DFT results

We ran r2SCAN molecular dynamics on one impact of a neutral 12 eV H atom on clean Si(100) surface with the p(2×2) buckled-dimer reconstruction (incident along the normal, aimed at a point 0.1 Å from the middle of the widest gap between the top atoms, on a line that passes 2.00 Å from Si 1.4 Å below the top and 0.10 Å from Si 2.7 Å below the top, slab at 0 K, depths below the host's highest atom, negative above it) (remark: one trajectory, not a mean) and found that its distance from the projectile to the nearest atom at 7.9 fs is 1.33 Å, its distance from the projectile to the nearest atom at 9.2 fs is 1.93 Å, its distance from the projectile to the nearest atom at 12 fs is 2.42 Å, its distance from the projectile to the nearest atom at 13.4 fs is 2.41 Å, its distance from the projectile to the nearest atom at 14.8 fs is 2.54 Å and its distance from the projectile to the nearest atom at 17.7 fs is 3.15 Å.